DFT results

Compound	Case	Theory	Remark	Result
SiClF₃* dissociation to SiClF₂* + F* over the Ru/Si-terminated CsCl-type RuSi(110) slab	-	RPBE//rev-vdW-DF2	not checked against measurements	reaction energy (each species adsorbed separately) -0.22 eV
CH₂CHCCH₂O* + O* → CHCHCCH₂O* + OH* step on the (101̄5) surface of Ru	-	rev-vdW-DF2	not checked against measurements	reaction energy (each species adsorbed separately) 0.00 eV
the reaction CNH* → CN* + H* on Si-terminated TiSi(210) (axes b < c < a)	-	r²SCAN+rVV10//rev-vdW-DF2	not checked against measurements	reaction energy (each species adsorbed separately) -0.06 eV
decomposition of chemisorbed or physisorbed Ti(NH)Cl to surface-bound Ti(NH) and Cl on N/Ti-terminated TiN(100)	-	rev-vdW-DF2	this method puts whole depositions too far uphill	reaction energy (each species adsorbed separately) 1.45 eV
Mo(NH₃)Br₄* → Mo(HBr)(NH₂)Br₃* on the Mo/N-terminated β-Mo₂N(001) surface	-	optB88-vdW//rev-vdW-DF2	this method puts whole depositions too far uphill	reaction energy (each species adsorbed separately) 1.23 eV
surface reaction Al(CH₃CH(CH₃)O)(C₂H₅)(ads) → Al(CH₃CH(CH₃)O)(ads) + C₂H₅(ads) on the Al termination of Al₃Ti(110)	-	r²SCAN+rVV10//rev-vdW-DF2	this method puts whole depositions too far uphill	reaction energy (each species adsorbed separately) 1.04 eV
amorphous HfO2 with 6.7 OH per nm²	reaction O-H* + Hf(NMe2)4 → O-Hf(NMe2)3* + HNMe2 (Hf(NMe2)4 = tetrakis(dimethylamido)hafnium) at a full inhibitor layer of pyrrole (bound by pyrrole + OH* → C4H4N* + H2O; 3.3 per nm²), 1.19 nm² cell	HSE06-D3(BJ)//r²SCAN+rVV10	not checked against measurements; one patch of a glass that a learned potential made	reaction energy (from the separated reactants to the adsorbed products) -0.40 eV; reaction energy (from the separated reactants to the separated products) -1.01 eV
hydrogenated amorphous silicon nitride (SiN:H) with 20% H (modelled as Si44N62H26)	reaction Si-N + NH3 → Si-NH2 + H-N of one molecule with one Si-N bond, at one 1.79 Å bond picked for a low transition state and for a low product, with the attacked Si bonded to 1 H and 3 N, and the leaving N to 1 H and 2 Si at angles of 109° and 136° to the bond	r²SCAN on r²SCAN+rVV10 geometries	the same calculation in r2SCAN+rVV10 missed its lab check on reaction energies; the glass is a bond-switching model; includes a lasting rearrangement of the glass	reaction energy (from the free gas and the empty glass, negative if favourable) -0.78 eV
the reaction BHCl* → BH* + Cl* on Mo(110)	-	rev-vdW-DF2	not checked against measurements	reaction energy (each species adsorbed separately) -0.81 eV
CHOH* -> COH* + H* on RhSi(011) with the MnP structure, Si-terminated, in the b < a < c setting	-	RPBE//rev-vdW-DF2	not checked against measurements	reaction energy (each species adsorbed separately) 0.74 eV
elementary step SiBrCl* → SiBr* + Cl* on the Si-terminated (210) surface of HfSi (cell with b < c < a)	-	RPBE//rev-vdW-DF2	not checked against measurements	reaction energy (each species adsorbed separately) -0.41 eV
the reaction TaF5* + SiH3* → TaF4* + SiH3F* on Si-terminated TaSi2(10-12)	-	r²SCAN+rVV10//rev-vdW-DF2	this method puts whole depositions too far uphill	reaction energy (each species adsorbed separately) -0.41 eV
(2×1)-reconstructed Si₀.₅Ge₀.₅(100) surface with each dimer atom terminated by one hydrogen atom	etch step (*Ge)2(*GeH)SiH + F2(g) → (*Ge)(*GeH)SiHF + *GeF (F2 breaking the Si-Ge back bond), attack on the 2.39 Å bond of the Si with pre-reaction bonds to H (1.49 Å) and Ge (2.38, 2.39, 2.45 Å), in a cell of 1.22 nm²	rev-vdW-DF2//r²SCAN+rVV10	not checked against measurements; one random arrangement of the alloy	reaction energy (from the separated reactants to the product) -6.07 eV
decomposition of adsorbed Rh(acac)(CO)₂ to adsorbed Rh(CO)₂ and adsorbed acetylacetonate on the (211) surface of rhodium	acac: acetylacetonate	optB88-vdW//rev-vdW-DF2	this method puts whole depositions too far uphill	reaction energy (each species adsorbed separately) -0.22 eV
Cl-passivated Si(001)-(2×1)	reaction Sn (second layer) + Si (top layer) → Sn (top layer) + Si (second layer) (direct exchange between the top two layers; the two bonded atoms swap places directly, with no adatom or vacancy to help), slab model with a 2.36 nm² lateral cell	RPBE//r²SCAN+rVV10	not checked against measurements	reaction energy -0.07 eV
reaction IrO(cod)* → IrO* + cod* on Ir(211)	cod: 1,5-cyclooctadiene	optB88-vdW//rev-vdW-DF2	this method puts whole depositions too far uphill	reaction energy (each species adsorbed separately) -0.68 eV
SiH₃SiH₂SiH₂* → SiH₃SiH₂* + SiH₂* on Si-terminated C54-TiSi₂(111)	-	r²SCAN+rVV10//rev-vdW-DF2	not checked against measurements	reaction energy (each species adsorbed separately) -0.06 eV
the reaction Al(CH3CH(CH2)CH3)(CH2CHCH2)* → Al(CH3CH(CH2)CH3)* + CH2CHCH2* on Al/Ir-terminated IrAl(110)	-	rev-vdW-DF2	this method puts whole depositions too far uphill	reaction energy (each species adsorbed separately) -0.52 eV
clean (111) facet of Cu	reaction Ru(EtCp)(dmpd) → Ru(dmpd)* + EtCp* (Ru(EtCp)(dmpd) = (2,4-dimethylpentadienyl)(ethylcyclopentadienyl)ruthenium), 0.88 nm² of surface per supercell	optB88-vdW//r²SCAN+rVV10	not checked against measurements	reaction energy (from the separated reactants to the adsorbed products) -0.52 eV
bare W(110)	reaction Si2Cl6 → Si(SiCl3)Cl2* + Cl* at a full inhibitor layer of aniline (bound by aniline → C6H6N* + ½ H2; 2.0 per nm²), less one molecule per cell,, 1.48 nm² cell	rev-vdW-DF2//r²SCAN+rVV10	not checked against measurements; other bonds change too	reaction energy (from the separated reactants to the adsorbed products) -4.02 eV
Si(110), with one H on each top Si atom	etch step (*Si)(*SiH)SiCl2 → the surface without it + SiCl2(g) (SiCl2 leaving; once the site has reacted with 1 HCl), 1.25 nm² cell	HSE06-D3(BJ)//r²SCAN+rVV10	not checked against measurements	reaction energy (to the adsorbed products, before desorption) 1.20 eV
SiClF₂(a) → SiF₂(a) + Cl(a) on the Si-terminated (110) face of Mo₃Si	-	RPBE//rev-vdW-DF2	not checked against measurements	reaction energy (each species adsorbed separately) 0.32 eV
reaction SiH2SiH2* → 2 SiH2* on Co/Si-terminated CoSi(100) precovered with 12.8 Si per nm²	slab area 1.17 × 10⁻¹⁴ cm² per cell	RPBE//rev-vdW-DF2	not checked against measurements; the surface itself rearranges	reaction energy (each species adsorbed separately) 0.15 eV
elementary step SiI₃N(CH₃)₂* + * → SiI₂N(CH₃)₂* + I* on tetragonal WSi₂(112) with Si termination	-	r²SCAN+rVV10//rev-vdW-DF2	not checked against measurements	reaction energy (each species adsorbed separately) -1.93 eV